[r²SCAN] Co4PdNi (P-6m2), (11-20) surface, 7.6 Å film: WF = 4.45 eV
[r²SCAN] Hf2MoPtSi2(010) slab (Pmn2_1, no. 31), 13.4-Å-thick slab: WF = 4.72 eV